Simulation summary

| crystal | space group | case | functional | remark | result |
|---|---|---|---|---|---|
| S at the Σ5 symmetric tilt grain boundary on the (310) plane with [001] tilt axis in fcc Ag | - | substituting for Ag 1.3 Å from the boundary plane, one solute atom per 1.07 nm² | DFT (r2SCAN) | this method missed its lab check | segregation energy ΔE_seg from a bulk Ag substitutional site (negative if bound) -0.56 eV |
| tetragonal Mo₃B₂ | #127 | r2SCAN structure | r²SCAN + spin-orbit coupling + Boltzmann transport with a constant mean free path | not checked against measurements | orbital MR (B ⊥ I, Bλ = 100 T nm, three-axis average) 2.5 %; orbital MR (B ⊥ I, Bλ = 1000 T nm, three-axis average) 44 %; longitudinal orbital magnetoresistance Δρ/ρ at Bℓ = 100 T nm, averaged over three axes 0.67 %; longitudinal orbital magnetoresistance Δρ/ρ at Bℓ = 1000 T nm, averaged over three axes 10 % |